Q: What does r2SCAN give for the (010) wurtzite-stannite Cu2HgGeS4 surface in Pmn21?
A: The E_surf is 0.23 J/m².

Q: What does r2SCAN+U give for SrCaCu2O4 in P4/mmm?
A: The largest local moment is 0.54 μ_B, the μ_0M_s is 0.00 T and the ferromagnetic stabilization energy relative to the lowest competing magnetic order is -137 meV per magnetic atom.

Task: estimate the r2SCAN+rVV10 result for Pd2Bi in Cmc21.
Answer: ΔEf -0.23 eV atom⁻¹

Task: estimate the r2SCAN result for CaLaNi2 in Amm2.
Answer: imaginary part of the interband dielectric function averaged over 800–2500 nm 31.9, average 700–1350 nm optical absorption per particle volume for a small spherical nanoparticle in water 5.8 μm² per μm³ and average 400–700 nm optical absorption per particle volume for a small spherical nanoparticle in water 16.4 μm² per μm³

Task: estimate the r2SCAN result for the (0001) Mn3Si2Se6 surface in P-31c (remark: may be polar).
Answer: E_surf 0.61 J/m²

Task: estimate the phonons at Γ and the response to a field (r2SCAN) result for Be2PN3 in Cmc21.
Answer: static dielectric constant used in AMSET 8.7 and effective PO phonon energy ħω_PO 128 meV

Q: What does r2SCAN give for Ba2TmCu3O7 in Pmmm?
A: The bulk modulus is 127 GPa.

Q: What does HSE06 give for Ag4O3 in I41/amd?
A: The computed minimum direct band gap is 1.40 eV.

Q: What does r2SCAN give for Cu2BS3 in Cmc21?
A: The ΔEf is -0.40 eV atom⁻¹.

Q: What does r2SCAN give for NbPt6Ga in Fm-3m?
A: The computed VBM–CBM gap is 0.00 eV.

Q: What does r2SCAN give for Zr6N in P-31m?
A: The ρ(300 K) for 8 nm × 8 nm wire (r2SCAN, SOC-corrected where applicable) is 100.4 μΩ cm, the Drude relaxation time at 300 K (r2SCAN, with any spin-orbit correction) is 8.9 fs, the electron-phonon resistivity at 77 K in the Ziman approximation is 13.98 μΩ cm, the Drude plasma frequency from r2SCAN, SOC-corrected where applicable is 2.47 eV, the (1/ρ)(dρ/dT) of the phonon-limited resistivity at 300 K in r2SCAN with any SOC correction is 0.364 % per K and the ratio of worst-direction to best-direction resistivity in r2SCAN, after any SOC correction is 1.24.

Q: What does PBE0 give for Mg3Nb2O8 in Cmce?
A: The ΔEf is -2.82 eV atom⁻¹.